crystal; case; method; remark; energy difference between substitutional Ag and the most stable state of Ag there [eV]; ΔE(Ag_Cu–V_Cu) vs. the lowest-energy Ag configuration there [eV]; Ag interstitial(cy) energy relative to the Ag ground-state configuration there [eV]
Ag diffusion along the coincidence interface between Cu (111) and the O-terminated (0001) face of α-quartz SiO2; 4:1 lattice match, 0° rotation, strains of 2.8% and 2.8% in SiO2; r2SCAN meta-GGA; "this method missed its lab check; an idealized interface"; 0.05; 0.00; 0.44